- bare W(110), surface W atom (bonded to 10 W, and to O and N of the adsorbate; 0.1 Å above the adsorbate-free surface's top heavy atom) beside reacted N2O (split into N2 (on W) and O (on W)), coverage 0.88 per nm²: RPBE ΔSCF on r2SCAN+rVV10 geometries (remark: its lab check passed, but had no case like this; other products may be lower) W 4f7/2 XPS peak position on a Fermi-referenced binding-energy scale calibrated with one measured line 31.82 eV, W 4f7/2 core-level shift with respect to the substrate line 0.43 eV